Crystal, Space group, Case, measured, Method, Remark, Result
Cd2SeTe, No. 115, -2.4% biaxial strain in the (001) plane, -, PET-OMAD-S+D3(BJ) (machine-learned potential), -, average volume per atom 29.6 Å3/atom
LiBS2, No. 122, -, -, PET-OMat-S+D3(BJ) (machine-learned potential), without LO-TO splitting, highest-frequency Γ mode without LO–TO splitting 697 cm-1
antifluorite K2O, Fm-3m, -, static permittivity 16 (at 450 MHz), DFT-PBE, -, static dielectric constant 9.3
W3MoTeSe7, Pm, +3% biaxial strain in the (001) plane, -, PBE+D3(BJ), -, average volume per atom 21.4 Å3/atom